[r²SCAN+rVV10] C13H12F3N5 (P-1): mean Bader basin volume V_Bader of C = 8.7 Å3, mean Bader basin volume V_Bader of H = 6.5 Å3, mean Bader basin volume V_Bader of N = 13.2 Å3, mean Bader basin volume V_Bader of F = 15.2 Å3
[DFT (r2SCAN)] Ga4Cu8Y (I4/mmm): volume-specific absorption cross-section σ_abs/V of a small sphere in H₂O (400–700 nm) = 19 μm²/μm³, volume-specific absorption cross-section σ_abs/V of a small sphere in H₂O (700–1350 nm) = 3.7 μm²/μm³
[DFT (r2SCAN)] NbTaSr2O6 (Fm-3m): modulus of rigidity = 89.5 GPa, E = 233 GPa, Poisson's ratio (μ) = 0.30, density = 6.88 g/cm3, K = 193 GPa, universal anisotropy factor A_U = 0.87
[DFT (r2SCAN)] Pd3TiSr2As4 (P-4m2): ⟨q_Bader⟩(Sr) = 1.42 e, ⟨q_Bader⟩(Ti) = 1.37 e, ⟨q_Bader⟩(Pd) = -0.51 e, ⟨q_Bader⟩(As) = -0.67 e
[DFT (r2SCAN)] Ga2AgY2 (C2/m): density of states at the Fermi level = 0.45 per eV per atom
[DFT (r2SCAN)] WFe5Al2 (I4/mmm): ⟨q_Bader⟩(W) = -0.02 e, ⟨q_Bader⟩(Fe) = -0.55 e, ⟨q_Bader⟩(Al) = 1.39 e
[DFT (r2SCAN)] Ti3HfSi4 (Pm): ⟨q_Bader⟩(Hf) = 1.36 e, ⟨q_Bader⟩(Ti) = 1.25 e, ⟨q_Bader⟩(Si) = -1.28 e
[hybrid DFT (HSE06)] Np3HoCs2O12 (R-3m) (remark: 4f moments left out): size of the largest magnetic moment inside any neptunium atomic sphere = 0.64 Bohr magnetons
[r²SCAN+rVV10] AgTlKBr5 (C2/c): EFG V_zz (K) = 1.23 ×10²¹ V/m², electric field gradient asymmetry η at the potassium nucleus = 0.45, modulus of the potassium nuclear quadrupole coupling e²Qq/h = 1.80 MHz, highest K NQR frequency = 0.927 MHz, EFG V_zz (Tl) = 5.53 ×10²¹ V/m², electric field gradient asymmetry η at the thallium nucleus = 0.74
[r²SCAN+rVV10] C18H30O2 (P-1): mean Bader basin volume V_Bader of C = 8.8 Å3, mean Bader basin volume V_Bader of H = 6.7 Å3, mean Bader basin volume V_Bader of O = 13.6 Å3
[DFT (r2SCAN)] Cu3Ni (P2/m): volume-specific absorption cross-section σ_abs/V of a small sphere in H₂O (400–700 nm) = 20 μm²/μm³, volume-specific absorption cross-section σ_abs/V of a small sphere in H₂O (700–1350 nm) = 4.0 μm²/μm³
[DFT (r2SCAN)] AuAg2Sr3Ba3 (P-62m): density of states at the Fermi level with spin-orbit coupling = 0.92 per eV per atom
[hybrid DFT (HSE06)] AlCuIBr3 (P1): computed E_gap = 4.1 eV
[DFT (r2SCAN)] CeLaLi2S4 (P2/m): formation energy from the elements = -2.1 eV/atom
[DFT (r2SCAN)] Ga3Cu5 (Cmmm): reflectivity at 450 nm = 64 %, reflectivity at 550 nm = 77 %, reflectivity at 633 nm = 78 %, reflectivity at 650 nm = 78 %
[r²SCAN+U] Pu3FeBa4O12 (P-1): E_VBM − E_VBM(opposite spin) = 0.13 eV, conduction band edge splitting ΔE_c between spin channels = 0.55 eV